{"formula": "Pt4ZnGe2", "sg": "P4/mmm", "xc": "HSE03+SOC", "calculated energy gap [eV]": 0.00}
{"formula": "Mo1 O8 V2", "sg": "Cmm2", "case": "+1% biaxial strain in the (001) plane", "xc": "r²SCAN", "remark": "without LO-TO splitting", "top zone-centre optical mode [1/cm]": 991}